Simulation summary

Formula; Symmetry; Theory; Remark; Heat of formation [eV/atom]; experiment
cubic Br6 In2 W1; Fm-3m; LDA; -; -0.8; -
orthorhombic Cd2 Pb2 S1 Se2 Te1; Amm2; optB86b-vdW; doubtful: it includes the strain energy of another functional's geometry; -0.4; -
orthorhombic Cs2 O4 P1 Tl1; Imm2; PBEsol; -; -2.0; -
monoclinic Cu2 O4 S1; P2/c; rev-vdW-DF2; -; -0.9; Cu2 O4 S1 (Fddd): formation enthalpy -748 kJ/mol (298.15 K)
monoclinic In1 La1 Rb2 Te4; P2/m; PBEsol; -; -1.0; -
monoclinic Rb2 S4 Sn2 Sr1; C2/m; PBEsol; -; -1.1; -
monoclinic Bi1 Sb1 Te3; C2/m; MS0; doubtful: it includes the strain energy of another functional's geometry; -0.1; -
wolframite-type GaTaO4; -; vdW-DF-cx; doubtful: it includes the strain energy of another functional's geometry; -2.6; -
rhombohedral Al1 In2 Mn1 O6; R3; r²SCAN-L; doubtful: it includes the strain energy of another functional's geometry; -2.1; -
cubic Cd1 S4 Sn3; P-43m; r2SCAN; -; -0.2; -
orthorhombic P2 S3; Pnma; r²SCAN+D3(BJ); doubtful: it includes the strain energy of another functional's geometry; -0.1; P2 S3 (phase not stated): formation enthalpy -19.2 kcal/mol (298 K)
TeO2; P-421m; RPA@r²SCAN; -; -1.1; TeO2 (P41212): formation enthalpy -1.11 eV/atom (298 K)